Relaxed structures from a DFT study of an ordered monolayer of the phosphonic acid C18H39O3P (R-PO(OH)2 → RPO3H* + H*, R = octadecyl, H* on a surface anion) on bare GaN(10-10)

They can include metastable forms, forms that only their symmetry keeps from distorting, and reference structures, such as a clean host or a free molecule. Many lattices were held, and may come from another functional. Learned potentials proposed many of the starting structures, and made any amorphous part.

A slab (36 C, 24 Ga, 78 H, 24 N, 6 O and 2 P atoms), relaxed in rev-vdW-DF2 with the first 24 atoms held:
170
Lattice="8.3763 4.5474 0 -2.4687 4.5474 0 0 0 54" pbc="T T F"
N 0.464 2.475 1
N 3.256 3.991 1
N 6.048 5.507 1
Ga 1.319 0.9 1.248
Ga 4.111 2.416 1.248
Ga 6.903 3.932 1.248
Ga -1.228 2.262 1.797
Ga 1.564 3.777 1.797
Ga 4.356 5.293 1.797
N -2.155 3.97 1.881
N 0.637 5.486 1.881
N 3.429 7.002 1.881
N -0.935 1.723 3.729
N 1.857 3.239 3.729
N 4.649 4.754 3.729
Ga -0.011 0.02 3.779
Ga 2.781 1.536 3.779
Ga 5.573 3.052 3.779
Ga 0.163 3.03 4.622
Ga 2.955 4.546 4.622
N -0.769 4.747 4.649
Ga 5.747 6.062 4.622
N 2.023 6.263 4.649
N 4.815 7.778 4.649
Ga 1.392 0.765 6.517
Ga 4.176 2.277 6.507
N 0.461 2.483 6.504
Ga 6.982 3.8 6.507
N 3.242 3.989 6.481
N 6.056 5.517 6.49
Ga -1.233 2.276 7.441
Ga 1.56 3.796 7.44
Ga 4.345 5.301 7.392
N 3.419 7.02 7.405
N -2.168 3.997 7.457
N 0.618 5.512 7.454
Ga 5.574 3.033 9.246
N 4.644 4.73 9.216
Ga 2.783 1.539 9.308
N -0.931 1.721 9.315
N 1.866 3.246 9.303
Ga 8.363 4.559 9.31
N 2.031 6.243 10.14
N 4.818 7.747 10.144
Ga 0.175 3.034 10.228
Ga 2.979 4.561 10.217
N -0.761 4.73 10.195
Ga 5.716 6.037 10.172
H 2.048 6.584 11.134
H 4.576 7.948 11.135
H -0.937 5.015 11.175
O 0.73 2.5 11.929
O 5.763 5.395 11.889
O 3.392 4.375 12.026
O 2.975 7.474 12.423
P 4.865 4.311 12.603
O -1.29 3.574 13.106
P -0.085 2.685 13.268
H 0.174 0.469 13.507
O -0.456 1.214 13.74
H 1.523 4.221 14.153
H 2.89 2.179 14.343
C 4.854 4.833 14.34
H 5.131 5.9 14.336
C 1.038 3.308 14.54
H 6.701 3.714 14.487
H 3.829 4.762 14.737
C 2.061 2.291 15.068
C 5.863 3.992 15.145
H 1.583 1.299 15.155
H 5.393 3.034 15.429
H 0.365 3.621 15.361
H 6.849 5.665 16.092
H 5.845 8.167 16.163
H 1.861 5.923 16.278
C 2.611 2.681 16.442
H 3.131 3.654 16.381
C 6.451 4.675 16.38
C 1.093 6.186 17.031
C 5.106 8.365 16.966
H 1.764 2.839 17.14
H 5.67 4.86 17.144
H 0.537 5.25 17.236
H 4.7 7.372 17.245
H 0.38 0.837 17.89
H -0.735 3.253 17.904
H 3.548 5.443 18.047
H 4.754 3.084 18.1
C 5.834 8.961 18.17
C 1.787 6.666 18.304
C -1.462 3.475 18.712
C 2.82 5.681 18.848
H 7.576 4.641 18.975
H 6.453 7.049 18.968
H 3.498 2.332 19.084
H 2.329 4.721 19.101
H 1.062 2.804 19.664
H -0.232 4.977 19.676
H 5.351 5.016 19.786
H 4.052 7.177 19.804
C -0.714 4.013 19.932
C 3.573 6.214 20.065
C 0.338 3.042 20.469
C 4.631 5.249 20.596
H -0.147 2.08 20.725
H -1.44 4.246 20.735
H 4.155 4.285 20.859
H 2.85 6.449 20.872
H 2.863 2.349 21.422
H 1.584 4.528 21.435
H 7.167 4.588 21.533
H 5.868 6.754 21.54
C 1.094 3.568 21.689
C 5.389 5.791 21.806
C 2.14 2.591 22.227
C 6.446 4.827 22.341
H 1.651 1.632 22.485
H 0.37 3.808 22.494
H 5.967 3.865 22.605
H 4.669 6.03 22.614
H 3.388 4.079 23.186
H 2.2 6.449 23.176
H -0.688 1.78 23.285
H -1.865 4.159 23.291
C 2.899 3.119 23.445
C 7.204 5.368 23.551
C 3.947 2.144 23.981
C 5.786 8.948 24.094
H 0.99 5.732 24.243
H 2.177 3.361 24.25
H 6.482 5.613 24.356
H 5.302 7.987 24.355
H 5.192 3.637 24.935
H 4.013 6.015 24.937
H 1.117 1.352 25.046
H -0.064 3.727 25.068
C 4.705 2.677 25.196
C 0.629 0.393 25.31
C 3.286 6.254 25.738
C -0.795 3.973 25.864
H 3.982 2.92 26
H 2.8 5.293 25.996
H -0.1 0.641 26.108
H -1.284 3.014 26.125
H 5.823 5.595 26.728
H 4.522 7.749 26.7
H 0.436 5.474 26.82
H 1.724 3.303 26.858
C 4.032 6.79 26.959
C -0.054 4.516 27.085
C 5.074 5.82 27.514
C 0.988 3.55 27.648
H 4.589 4.854 27.749
H 3.301 7.035 27.755
H 0.498 2.593 27.91
H -0.787 4.765 27.877
H 6.282 7.304 28.522
H 2.217 5.048 28.606
H 7.582 5.112 28.554
H 3.505 2.851 28.664
C 5.791 6.342 28.761
C 1.724 4.094 28.872
C 6.821 5.359 29.314
C 2.757 3.117 29.43
H 5.04 6.571 29.54
H 6.343 4.413 29.616
H 0.987 4.345 29.657
H 2.28 2.179 29.758
H 7.345 5.768 30.192
H 3.297 3.54 30.292

A slab (36 C, 24 Ga, 78 H, 24 N, 6 O and 2 P atoms), relaxed in rev-vdW-DF2 with the first 24 atoms held:
170
Lattice="-8.053 1.5158 0 -0.3234 -6.0632 0 0 0 54" pbc="T T F"
N -2.652 -5.104 1
N -7.912 -2.072 1
N -5.12 -0.557 1
Ga -7.057 -3.647 1.248
Ga -4.265 -2.131 1.248
Ga -1.473 -0.616 1.248
Ga -1.551 -3.802 1.797
Ga -6.812 -0.77 1.797
Ga -4.02 0.746 1.797
N -5.271 -3.609 1.881
N -2.479 -2.093 1.881
N -7.74 0.939 1.881
N -1.259 -4.341 3.729
N -6.519 -1.309 3.729
N -3.727 0.207 3.729
Ga -0.334 -6.043 3.779
Ga -5.595 -3.012 3.779
Ga -2.803 -1.496 3.779
Ga -2.953 -4.549 4.622
N -6.677 -4.348 4.649
N -3.885 -2.832 4.649
Ga -8.214 -1.517 4.622
N -1.093 -1.316 4.649
Ga -5.422 -0.001 4.622
N -2.657 -5.095 6.501
Ga -6.984 -3.779 6.51
Ga -4.19 -2.27 6.514
N -7.916 -2.066 6.481
Ga -1.401 -0.748 6.514
N -5.12 -0.554 6.483
Ga -1.549 -3.783 7.424
N -5.285 -3.588 7.445
N -2.491 -2.067 7.45
Ga -6.82 -0.754 7.408
Ga -4.037 0.755 7.425
N -7.751 0.967 7.44
N -6.516 -1.306 9.238
Ga -8.369 -4.537 9.296
N -1.232 -4.339 9.279
Ga -5.595 -3.008 9.294
Ga -2.798 -1.499 9.303
N -3.742 0.192 9.285
Ga -2.947 -4.559 10.159
N -6.658 -4.357 10.189
N -3.869 -2.854 10.166
Ga -8.188 -1.515 10.205
N -1.08 -1.335 10.169
Ga -5.428 -0.011 10.225
H -1.189 -1.012 11.149
H -6.831 -4.12 11.186
H -4.077 -2.624 11.158
O -2.507 -5.256 11.826
O -5.393 -0.838 11.902
O -7.731 -1.898 11.997
P -6.752 -0.822 12.724
O -7.414 0.523 12.76
O -4.512 -4.01 12.863
H -1.213 -3.343 12.892
P -3.106 -4.472 13.061
O -2.145 -3.187 13.225
H -6.174 -2.661 14.082
H -2.7 -0.539 14.081
C -6.357 -1.595 14.309
C -2.847 -5.58 14.462
H -5.386 -1.174 14.624
H -1.781 -5.529 14.748
H -0.376 -3.115 15.011
H -4.502 0.714 15.265
H -7.499 0.76 15.285
C -7.418 -1.401 15.41
H -3.731 -3.093 15.46
C -3.786 -5.257 15.625
C -7.394 -0.016 16.066
C -3.62 -3.868 16.242
H -7.243 -2.169 16.186
H -3.327 0.041 16.411
H -6.403 0.141 16.533
H -2.599 -3.752 16.653
H -1.423 -1.487 16.664
H -5.669 -3.786 16.901
H -0.799 -5.255 17.108
C -0.427 -1.358 17.132
H -4.723 -1.481 17.21
C -4.661 -3.637 17.334
H -0.336 -2.169 17.882
C -0.368 -0.006 17.851
C -4.6 -2.261 17.987
H -4.55 -4.415 18.114
H -7.74 -4.424 18.298
H -3.597 -2.1 18.428
H -2.435 0.031 18.503
H -6.669 -2.221 18.607
H -1.786 -3.735 18.922
C -1.428 0.162 18.943
H -5.719 0.086 18.99
C -5.669 -2.075 19.061
C -1.69 -4.552 19.664
C -5.622 -0.714 19.749
H -1.316 -0.652 19.686
H -5.563 -2.873 19.821
H -0.691 -4.427 20.124
H -4.628 -0.573 20.217
H -3.766 -4.507 20.277
H -7.704 -0.658 20.331
C -2.767 -4.382 20.738
H -2.792 -2.217 20.719
H -7.041 -4.442 20.792
C -6.71 -0.542 20.807
H -2.673 -5.198 21.481
C -2.713 -3.035 21.462
H -6.631 -1.362 21.548
C -6.648 0.8 21.533
H -1.723 -2.916 21.943
H -4.802 -2.973 22.032
H -5.658 0.909 22.017
H -0.683 -0.64 22.092
C -3.811 -2.865 22.515
H -3.803 -0.7 22.515
H -8.05 -2.931 22.6
C -7.747 0.97 22.58
C -7.999 -3.764 23.329
H -3.741 -3.689 23.252
C -3.753 -1.526 23.252
H -7.688 0.137 23.309
H -7.012 -3.674 23.825
H -5.851 -1.428 23.781
H -2.77 -1.426 23.754
H -2.039 -5.184 23.868
C -4.868 -1.348 24.284
H -4.821 0.816 24.319
C -1.054 -5.109 24.367
H -0.996 -2.948 24.41
H -4.829 -2.184 25.01
C -4.793 -0.022 25.043
C -0.972 -3.788 25.132
H -0.69 0.112 25.086
H -3.071 -3.658 25.641
H -8.044 -2.206 25.643
H -6.894 0.109 25.552
H -3.814 0.052 25.555
H -6.141 -3.744 26.138
C -5.915 0.16 26.067
C -2.092 -3.605 26.156
H -1.998 -1.447 26.216
C -6.141 -4.594 26.849
H -5.901 -0.69 26.776
H -2.077 -4.453 26.868
C -1.996 -2.292 26.932
H -8.241 -4.394 27.343
H -5.166 -4.551 27.371
H -4.099 -2.133 27.42
H -1.021 -2.245 27.455
C -7.266 -4.393 27.866
C -3.125 -2.091 27.944
H -7.094 -2.243 27.971
H -3.008 0.062 27.977
H -6.97 0.808 28.562
C -7.12 -3.101 28.67
H -3.132 -2.933 28.665
C -3.015 -0.77 28.706
H -1.17 -4.371 29.201
H -6.14 -3.104 29.183
H -2.038 -0.73 29.223
H -5.128 -0.585 29.22
C -8.236 -2.89 29.692
C -4.143 -0.552 29.714
H -8.105 -1.948 30.248
H -4.053 0.423 30.219
H -8.26 -3.713 30.426
H -4.137 -1.334 30.492

A slab (36 C, 24 Ga, 78 H, 24 N, 6 O and 2 P atoms), relaxed in rev-vdW-DF2 with the first 24 atoms held:
170
Lattice="-8.053 1.5158 0 -0.3234 -6.0632 0 0 0 54" pbc="T T F"
N -2.652 -5.104 1
N -7.912 -2.072 1
N -5.12 -0.557 1
Ga -7.057 -3.647 1.248
Ga -4.265 -2.131 1.248
Ga -1.473 -0.616 1.248
Ga -1.551 -3.802 1.797
Ga -6.812 -0.77 1.797
Ga -4.02 0.746 1.797
N -5.271 -3.609 1.881
N -2.479 -2.093 1.881
N -7.74 0.939 1.881
N -1.259 -4.341 3.729
N -6.519 -1.309 3.729
N -3.727 0.207 3.729
Ga -0.334 -6.043 3.779
Ga -5.595 -3.012 3.779
Ga -2.803 -1.496 3.779
Ga -2.953 -4.549 4.622
N -6.677 -4.348 4.649
N -3.885 -2.832 4.649
Ga -8.214 -1.517 4.622
N -1.093 -1.316 4.649
Ga -5.422 -0.001 4.622
N -2.664 -5.101 6.492
Ga -6.982 -3.779 6.51
Ga -4.194 -2.263 6.504
N -7.908 -2.059 6.505
Ga -1.407 -0.751 6.504
N -5.125 -0.549 6.49
Ga -1.566 -3.786 7.413
N -5.279 -3.578 7.436
N -2.497 -2.069 7.435
Ga -4.036 0.751 7.446
N -7.756 0.956 7.416
Ga -6.802 -0.749 7.452
Ga -0.032 0.006 9.245
N -1.277 -4.354 9.257
Ga -5.578 -2.982 9.272
Ga -2.821 -1.503 9.28
N -6.48 -1.267 9.336
N -3.769 0.179 9.294
N -6.72 -4.278 10.098
N -1.085 -1.369 10.142
Ga -2.954 -4.602 10.204
N -3.854 -2.878 10.176
Ga -8.211 -1.554 10.181
Ga -5.488 0.119 10.39
H -6.921 -3.96 11.061
H -1.216 -1.015 11.104
H -4.044 -2.601 11.151
O -2.357 -5.316 11.893
O -4.819 -5.211 11.901
O -7.938 -2.357 11.906
O -6.825 -0.137 12.083
P -6.934 -1.507 12.741
P -3.296 0.357 12.741
O -5.56 -2.277 12.758
H -4.654 -1.732 12.966
O -3.369 -1.14 13.053
H -3.54 -3.663 13.951
H -1.485 -2.329 14.065
H -5.803 -4.833 14.272
C -3.649 -4.72 14.252
C -7.493 -1.46 14.449
H -0.396 -1.036 14.566
H -7.705 -2.515 14.705
C -0.654 -2.096 14.751
H -2.776 -4.984 14.873
C -4.973 -4.944 14.995
H -6.625 -1.153 15.061
H -4.683 0.077 15.364
H -5.193 -2.948 15.795
H -3.131 -1.596 15.925
H -7.358 -4.228 16.109
C -5.21 -3.991 16.165
C -1.104 -2.289 16.202
H -1.371 -3.354 16.352
H -2.014 -0.35 16.498
C -2.286 -1.418 16.616
C -6.543 -4.275 16.859
H -4.383 -4.073 16.898
H -0.25 -2.091 16.881
H -6.217 0.745 17.232
H -6.869 -2.287 17.653
H -4.782 -1.049 17.791
H -0.964 -5.086 17.911
C -6.87 -3.334 18.015
C -2.729 -1.663 18.058
H -2.966 -2.737 18.19
H -3.705 0.247 18.332
C -3.937 -0.827 18.472
C -8.214 -3.644 18.671
H -1.885 -1.45 18.743
H -6.066 -3.394 18.776
H -7.893 1.366 19.015
H -0.498 -3.193 19.508
H -6.437 -0.471 19.63
H -2.646 -4.489 19.738
C -0.498 -4.247 19.848
C -4.377 -1.061 19.916
H -4.597 -2.137 20.062
H -5.378 0.839 20.173
C -5.599 -0.238 20.316
C -1.843 -4.569 20.498
H -7.75 -2.807 20.61
H -3.538 -0.825 20.599
H -1.842 -5.625 20.832
H -2.178 -2.609 21.35
H -8.104 0.128 21.47
H -4.326 -3.907 21.587
C -2.177 -3.665 21.683
C -6.046 -0.473 21.757
H -6.269 -1.549 21.9
H -7.363 -4.634 22.025
C -7.266 0.353 22.159
C -3.518 -3.989 22.34
H -1.372 -3.745 22.44
H -5.208 -0.242 22.443
H -3.515 -5.046 22.671
H -3.837 -2.031 23.201
H -1.716 -0.79 23.323
H -5.994 -3.31 23.445
C -3.842 -3.088 23.53
C -7.714 0.107 23.598
H -7.945 -0.969 23.729
H -0.962 -5.565 23.885
C -0.874 -0.578 24.011
C -5.182 -3.404 24.193
H -3.034 -3.177 24.283
H -6.874 0.324 24.285
H -5.188 -4.463 24.519
H -5.47 -1.447 25.066
H -3.366 -0.185 25.202
H -7.644 -2.694 25.323
C -5.487 -2.506 25.39
C -1.316 -0.833 25.449
H -1.56 -1.907 25.571
H -2.59 -4.981 25.768
C -2.514 0.008 25.883
C -6.826 -2.806 26.062
H -4.675 -2.609 26.137
H -0.468 -0.635 26.133
H -6.845 -3.867 26.38
H -7.09 -0.852 26.949
H -4.983 0.434 27.122
H -1.211 -3.602 27.244
C -7.106 -1.912 27.269
C -2.943 -0.26 27.324
H -3.207 -1.33 27.432
H -4.17 -4.393 27.68
C -4.115 0.6 27.789
C -0.38 -3.725 27.966
H -6.28 -2.022 27.998
H -2.08 -0.09 27.997
H -0.4 -4.788 28.276
H -0.625 -1.78 28.871
H -6.549 1.134 29.078
H -2.81 -3.035 29.194
C -0.636 -2.84 29.186
C -4.528 0.329 29.236
H -4.839 -0.728 29.332
C -5.977 -4.818 29.713
H -5.668 -3.76 29.67
C -1.958 -3.153 29.886
H -7.853 -1.44 29.9
H -3.647 0.448 29.893
H -1.972 -4.193 30.254
H -2.133 -2.49 30.747
H -5.95 1.025 30.75

A slab (18 C, 16 Ga, 39 H, 16 N, 3 O and 1 P atoms), relaxed in rev-vdW-DF2 with the first 16 atoms held:
93
Lattice="5.5842 3.0316 0 -2.4687 4.5474 0 0 0 54" pbc="T T F"
N 0.464 2.475 1
N 3.256 3.991 1
Ga 1.319 0.9 1.248
Ga 4.111 2.416 1.248
Ga -1.228 2.262 1.797
Ga 1.564 3.777 1.797
N -2.155 3.97 1.881
N 0.637 5.486 1.881
N -0.935 1.723 3.729
N 1.857 3.239 3.729
Ga -0.011 0.02 3.779
Ga 2.781 1.536 3.779
Ga 0.163 3.03 4.622
Ga 2.955 4.546 4.622
N -0.769 4.747 4.649
N 2.023 6.263 4.649
Ga 1.384 0.761 6.511
Ga 4.192 2.285 6.511
N 0.449 2.474 6.491
N 3.264 4.002 6.492
Ga 1.557 3.788 7.395
N 0.626 5.504 7.412
Ga -1.236 2.277 7.45
N -2.171 3.999 7.468
N 1.862 3.224 9.222
Ga -0.011 0.02 9.33
Ga 2.787 1.523 9.25
N -0.936 1.724 9.33
Ga 0.192 3.043 10.204
Ga 2.925 4.529 10.195
N -0.75 4.733 10.164
N 2.022 6.24 10.161
H -0.767 5.06 11.154
H 1.757 6.426 11.153
O 0.658 2.706 11.959
O 2.938 3.968 11.953
P 2.088 2.818 12.635
O 0.346 6.045 12.554
H 0.968 4.204 14.157
C 1.747 3.432 14.292
H 4.585 2.724 14.403
H 3.354 4.87 14.444
H 1.308 2.59 14.856
C 2.955 4.022 15.028
C 4.087 3.04 15.339
H -1.223 4.01 15.696
H 3.67 2.116 15.786
H -0.118 1.581 15.864
H 2.587 4.45 15.979
C 5.105 3.66 16.295
C -1.756 4.283 16.629
H 2.115 1.302 17.147
H 0.879 3.621 17.144
H 3.465 6.363 17.06
H 4.593 3.943 17.237
C -0.778 4.935 17.605
C 0.357 4.01 18.039
H 1.827 5.545 18.446
H 1.14 0.733 18.502
H -0.069 3.12 18.543
H 2.984 3.295 18.564
C 1.37 4.679 18.965
C 2.471 3.734 19.441
H 0.844 5.103 19.843
H 3.953 5.264 19.815
H 5.133 3.044 19.949
H 2.013 2.877 19.975
C 3.498 4.406 20.349
C 4.603 3.465 20.826
H 0.447 2.003 21.246
H 2.983 4.843 21.227
H 4.151 2.598 21.346
H -0.739 4.402 21.322
C 0.024 1.114 21.753
C -1.305 4.751 22.207
H -0.507 1.506 22.642
H 2.485 1.831 22.74
H -1.723 3.838 22.674
H 1.398 4.271 22.686
C -0.354 5.435 23.188
C 0.838 4.57 23.594
H 0.476 3.627 24.044
H 1.551 1.187 24.094
H 3.508 4.057 24.075
H 2.161 6.203 24.109
C 1.788 5.266 24.568
C 2.977 4.399 24.982
H -1.239 3.006 25.431
H 2.605 3.482 25.475
H 1.228 5.576 25.471
C 3.953 5.124 25.908
H -0.772 1.456 26.174
H 3.457 5.429 26.845

A slab (18 C, 16 Ga, 39 H, 16 N, 3 O and 1 P atoms), relaxed in rev-vdW-DF2 with the first 16 atoms held:
93
Lattice="0.3234 6.0632 0 -5.2608 3.0316 0 0 0 54" pbc="T T F"
N -4.797 5.507 1
N -2.005 7.022 1
Ga -3.942 3.932 1.248
Ga -1.15 5.448 1.248
Ga -1.228 2.262 1.797
Ga -3.697 6.809 1.797
N -2.155 3.97 1.881
N -4.624 8.518 1.881
N -0.935 1.723 3.729
N -3.404 6.27 3.729
Ga -0.011 0.02 3.779
Ga -2.48 4.567 3.779
N -3.561 3.231 4.649
N -0.769 4.747 4.649
Ga -5.098 6.062 4.622
Ga -2.306 7.578 4.622
Ga -3.871 3.798 6.511
Ga -1.074 5.315 6.511
N -4.805 5.511 6.493
N -2.003 7.031 6.491
Ga -1.233 2.269 7.44
N -2.163 3.986 7.425
Ga -3.707 6.832 7.406
N -4.642 8.553 7.455
N -3.395 6.266 9.23
Ga -0.01 0.021 9.319
N -0.937 1.721 9.323
Ga -2.472 4.561 9.26
N -3.544 3.223 10.161
N -0.764 4.727 10.161
Ga -5.074 6.073 10.194
Ga -2.329 7.569 10.208
H -3.577 3.539 11.152
H -1.023 4.913 11.155
O -4.592 5.721 11.94
O -2.353 7.027 11.979
O -2.409 4.538 12.545
P -3.169 5.836 12.628
H -4.815 7.993 13.529
H -3.621 2.465 14.276
C -3.575 6.374 14.295
C -4.128 7.806 14.376
H -4.33 5.649 14.645
H -2.683 6.248 14.929
H -0.847 0.801 15.017
H -0.557 4.375 15.651
C -4.902 8.029 15.677
C -0.347 0.393 15.919
H -4.686 4.023 16.052
H -2.162 2.438 16.502
H -4.306 7.663 16.537
H -1.838 6.032 17.025
C -0.923 6.646 17.141
C -1.64 2.038 17.394
H -0.725 2.651 17.507
H -3.433 4.082 17.996
H -0.408 6.244 18.037
H -3.119 7.675 18.518
C -2.524 2.222 18.627
C -2.911 3.678 18.886
H -1.992 4.286 18.997
H -2 1.818 19.517
H -4.71 5.721 19.48
H -4.714 3.256 20.009
C -3.796 3.866 20.118
C -4.182 5.324 20.37
H -3.263 5.934 20.471
H -3.272 3.467 21.01
H -0.708 4.345 20.973
H -0.717 1.878 21.505
C -5.058 5.518 21.607
C -0.18 3.944 21.861
H -4.521 7.584 21.963
H -4.53 5.118 22.495
H -1.973 5.995 22.474
H -1.975 3.525 22.996
C -1.056 4.135 23.098
C -1.442 5.592 23.359
H -0.524 6.202 23.462
H -0.527 3.734 23.985
H -3.225 7.638 23.981
H -3.235 5.161 24.49
C -2.318 5.772 24.599
C -2.708 7.225 24.87
H -2.116 1.771 24.998
H -4.855 3.209 25.479
H -1.787 5.365 25.482
H -4.514 6.778 25.973
C -3.605 7.396 26.098
C -4.324 2.788 26.349
H -3.434 3.416 26.526
H -3.083 6.993 26.986
H -4.985 2.888 27.224

A slab (18 C, 16 Ga, 39 H, 16 N, 3 O and 1 P atoms), relaxed in rev-vdW-DF2 with the first 16 atoms held:
93
Lattice="5.5842 3.0316 0 -2.4687 4.5474 0 0 0 54" pbc="T T F"
N 0.464 2.475 1
N 3.256 3.991 1
Ga 1.319 0.9 1.248
Ga 4.111 2.416 1.248
Ga -1.228 2.262 1.797
Ga 1.564 3.777 1.797
N -2.155 3.97 1.881
N 0.637 5.486 1.881
N -0.935 1.723 3.729
N 1.857 3.239 3.729
Ga -0.011 0.02 3.779
Ga 2.781 1.536 3.779
Ga 0.163 3.03 4.622
Ga 2.955 4.546 4.622
N -0.769 4.747 4.649
N 2.023 6.263 4.649
Ga 1.386 0.763 6.511
Ga 4.188 2.284 6.513
N 0.448 2.473 6.486
N 3.261 4.002 6.491
Ga -1.235 2.275 7.445
Ga 1.552 3.789 7.393
N 0.623 5.507 7.423
N -2.17 3.997 7.463
N 1.849 3.226 9.213
Ga -0.007 0.015 9.32
Ga 2.781 1.53 9.268
N -0.931 1.721 9.322
Ga 0.189 3.029 10.221
Ga 2.933 4.521 10.185
N -0.753 4.73 10.182
N 2.027 6.237 10.168
H -0.83 5.06 11.163
H 1.794 6.472 11.152
O 0.753 2.552 11.939
O 3.032 3.734 11.862
P 1.663 3.639 12.683
O 0.976 4.976 12.741
H 4.201 3.526 13.945
H 2.304 1.829 14.043
C 2.157 2.903 14.248
C 3.469 3.512 14.77
H 1.324 3.019 14.962
H 3.314 4.568 15.064
H -1.942 4.66 15.344
H 1.65 6.202 15.653
C 4.078 2.726 15.931
C -0.095 0.183 16.259
H -0.129 1.261 16.518
H 0.138 4.368 16.731
H 3.433 2.789 16.828
H 3.723 5.913 17.136
C -1.883 3.96 17.387
C -0.461 4.445 17.661
H -0.485 5.525 17.911
H 2.251 4.171 18.139
H 3.1 7.072 18.314
H 0.295 2.608 18.52
C 0.244 3.684 18.781
C 1.649 4.204 19.068
H 1.593 5.275 19.348
H 4.376 3.964 19.542
H -0.364 3.739 19.705
H 2.453 2.367 19.879
C 2.375 3.433 20.168
C 3.769 3.98 20.468
H 3.689 5.047 20.753
H 0.917 0.69 20.927
H 1.766 3.449 21.093
H 2.096 6.692 21.293
C 4.499 3.216 21.569
C 0.315 0.719 21.856
H 0.248 1.789 22.135
H 0.592 4.945 22.334
H 3.896 3.247 22.499
H -1.379 3.427 22.692
C -1.432 4.5 22.962
C -0.024 5.017 23.252
H 2.397 1.548 23.498
H 2.691 4.698 23.777
H -2.035 4.545 23.889
H 0.694 3.183 24.143
C 0.661 4.263 24.391
C 2.076 4.751 24.697
H 2.046 5.822 24.977
H 4.806 4.425 25.218
H 0.04 4.343 25.305
H 2.795 2.886 25.515
C 2.759 3.953 25.808
C 4.171 4.45 26.119
H 4.154 5.493 26.476
H 2.138 3.995 26.722
H 4.66 3.836 26.892
